orthorhombic Sr₂PdLiAs₂ [Pmma] was studied in MACE-MPA-0 (machine-learned potential), where its ΔH_f equals -0.95 eV per atom. Cd3HgZn4S8 [R3m] was studied in PET-OMat-S (machine-learned potential), where its ΔH_f equals -0.63 eV per atom. MgMnCu4Al2 [P4/mmm] was studied in PET-OMat-S (machine-learned potential) (remark: not the ground state), where its ΔH_f equals -0.16 eV per atom. monoclinic LiCuBi₂Se₄ [P2/m] was studied in BEEF-vdW (remark: doubtful: it includes the strain energy of another functional's geometry), where its ΔH_f equals -0.45 eV per atom. orthorhombic CuOCl [Pna2₁] was studied in rVV10, where its ΔH_f equals -0.54 eV per atom. Within vdW-DF-cx, trigonal ZnHg₂STe₂ [P3m1] is found to have a ΔH_f of -0.22 eV per atom. Within r²SCAN+rVV10, tetragonal Pb₃AsClBr₂ [P4/mmm] (remark: doubtful: it includes the strain energy of another functional's geometry) is found to have a ΔH_f of -0.80 eV per atom. Within r²SCAN+rVV10, trigonal SnWMoS₆ [P3m1] is found to have a ΔH_f of -0.58 eV per atom. Within DFT-r2SCAN, PtCu6Al7 [P2/m] is found to have a ΔH_f of -0.31 eV per atom. triclinic Cr₂VNb₂N₅ [P1̄] (P1̄ ordering) was studied in MACE-MPA-0 (machine-learned potential), where its ΔH_f equals -0.76 eV per atom. orthorhombic Nb₅Ag₃ [Cmm2] was studied in DFT-PBEsol, where its ΔH_f equals 0.09 eV per atom. Within WC, rhombohedral ordered Sn₀.₃₇₅Ge₀.₆₂₅ [R3m] (remark: doubtful: it includes the strain energy of another functional's geometry) is found to have a ΔH_f of 0.07 eV per atom. Within DFT-r2SCAN, cubic RuCuP [F4̄3m] is found to have a ΔH_f of -0.29 eV per atom. Within PET-OMat-S (machine-learned potential), Ga2Al3As4Sb [Imm2] is found to have a ΔH_f of -0.35 eV per atom. tetragonal YRh₂Si₂ [I4/mmm] was studied in AM05 (remark: doubtful: it includes the strain energy of another functional's geometry), where its ΔH_f equals -1.18 eV per atom. Within DFT-PBEsol, rhombohedral IrNi₂AgO₆ [R3] (remark: doubtful) is found to have a ΔH_f of -0.61 eV per atom. orthorhombic Sc₅Bi [Cmmm] was studied in DFT-HSE06 (remark: doubtful: it includes the strain energy of another functional's geometry), where its ΔH_f equals -0.25 eV per atom. Within DFT-PBEsol, monoclinic Ti₂Cr₂C₃ [C2/m] is found to have a ΔH_f of -0.60 eV per atom. tetragonal MgFeRh₄Al₂ [P4/mmm] was studied in DFT-r2SCAN, where its ΔH_f equals -0.83 eV per atom. Within PET-OMat-S (machine-learned potential), Co2AlCu [P4mm] is found to have a ΔH_f of -0.13 eV per atom. Measurements on PbO2 (plattnerite, P42/mnm) find a formation enthalpy of -277.4 kJ/mol (298.15 K). fluorite-type PbO₂ was studied in TM (remark: doubtful: it includes the strain energy of another functional's geometry), where its ΔH_f equals -0.90 eV per atom. When PuF3 (P-3c1) is measured, the formation enthalpy is -371 kcal/mol, or -4.02 eV/atom (298 K). Within DFT-r2SCAN, hexagonal PuF₃ [P6₃/mmc] is found to have a ΔH_f of -4.21 eV per atom. tetragonal Hf₂Ir₂Co₂InPb [P4̄m2] was studied in DFT-PBEsol, where its ΔH_f equals -0.34 eV per atom. cubic Mg₃Cu₃P₄ [P4̄3m] was studied in DFT-PBEsol, where its ΔH_f equals -0.21 eV per atom. rhombohedral ordered In₂.₅Al₀.₅As₀.₅P₃.₅ [R3m] was studied in DFT-r2SCAN, where its ΔH_f equals -0.28 eV per atom. Within DFT-r2SCAN, monoclinic ordered Hf₀.₅Ti₀.₅VN [Pm] (remark: doubtful: the cell's symmetry or starting geometry may have kept it from a lower structure) is found to have a ΔH_f of -1.18 eV per atom. Within DFT-HSE06, C4H7I2NS2 [Cc] is found to have a ΔH_f of -0.14 eV per atom. Within SevenNet-l3i5 (machine-learned potential), tetragonal SrAl₂SnO₆ [P4/mmm] is found to have a ΔH_f of -2.25 eV per atom. monoclinic TlAlPAs [Cm] was studied in vdW-DF2 (remark: doubtful: it includes the strain energy of another functional's geometry), where its ΔH_f equals -0.18 eV per atom. orthorhombic Pb₂FeTaO₆ [Pmm2] was studied in MS2 (remark: not the ground state; doubtful: it includes the strain energy of another functional's geometry), where its ΔH_f equals -1.76 eV per atom. orthorhombic Hf₃NbMn₄ [Pmmm] was studied in DFT-r2SCAN (remark: doubtful: it includes the strain energy of another functional's geometry), where its ΔH_f equals 0.04 eV per atom. triclinic C₂H₁₄F₄O₅SZr [P1̄] was studied in SevenNet-0+D3(BJ) (machine-learned potential), where its ΔH_f equals -1.33 eV per atom.